Within optB88-vdW, NbSn2S3Se3 in P3m1, trigonal (at 2 GPa) is found to have a calculated band gap of 0.00 eV. ordered In0.2Al0.8Sb in Cm, monoclinic was studied in r²SCAN, where its m_h* (harmonic average over directions) equals 0.205 m_0. Within GGA-PBEsol, In2La4CaSrN2 in I4/mmm, tetragonal (remark: doubtful: the cell and its end members may not have kept one structure) is found to have a ΔE_mix vs. P4/mmm SrLa2InN and P4/mmm CaLa2InN of 1.934 meV/atom. Within r²SCAN+rVV10, V3CrSe8 in P-3m1 is found to have a formation energy of -0.79 eV/atom. Within MACE-MPA-0 (machine-learned potential), Ga2Al3CoNb3 in P-62m, hexagonal is found to have a modulus of rigidity (Hill average) of 71.94 GPa, a Hill-averaged Young's modulus of 188.8 GPa, a C11 of 232.2 GPa, a C12 of 130.7 GPa, a C13 of 135.4 GPa and a C33 of 237.4 GPa. Within PBE0, 2H-CuYO2 in P63/mmc, hexagonal (at 5 GPa) is found to have a calculated min. direct gap of 4.952 eV. Within r²SCAN+rVV10, Ir2ZrSSe5 in Cm, monoclinic is found to have a cell volume per atom of 21.4 Å3/atom. Within GGA-PBEsol, Cu2O in Pn-3m, cubic (+3% shear strain between [110] and [001]) (remark: without LO-TO splitting) is found to have a highest-frequency Γ mode without LO–TO splitting of 656 cm-1. In the lab, unstrained Cu2O (Pn-3m) shows a highest zone-centre phonon of 79 meV (Γ4- (Γ15-) mode).